First-principles data

Task: estimate the r2SCAN meta-GGA result for YS on ZnO(10-10).
Answer: interface energy -2.76 J/m²

Q: What does r²SCAN+rVV10 give for the tetragonal Ta₂B(101)/tetragonal ScVO₄(101) interface?
A: The shortest distance across is 2.00 Å and the interface dipole is 0.03 eV.

Q: What does r²SCAN+rVV10 with HSE06 band edges give for R-3m Sb(0001) on R-3c AlF3(0001) (remark: this method failed a lab check: a barrier's change between two metals on one substrate)?
A: The electron barrier is 0.71 eV and the hole barrier is 10.040 eV.

Q: What does r²SCAN+rVV10 give for Au(001)/YF₃(111)?
A: The spacing is 2.13 Å.